Simulation summary

Formula & Symmetry & Method & Remark & Top optical phonon [cm-1] \\
\hline
Hf2 S7 Se1 Ti2 & No. 8 & PET-MAD-S 1.6 (machine-learned potential) & without LO-TO splitting & 362 \\